- OZn [P6₃mc, no. 186], WZ, [0001] compression, other σij = 0: r²SCAN length of the most stretched Zn–O bond at 0% compressive strain 1.982 Å, length of the most stretched Zn–O bond at 0.8% compressive strain 1.980 Å, length of the most stretched Zn–O bond at 2% compressive strain 1.980 Å, length of the most stretched Zn–O bond at 4% compressive strain 1.981 Å, length of the most stretched Zn–O bond at 6% compressive strain 1.985 Å, length of the most stretched Zn–O bond at 8% compressive strain 1.994 Å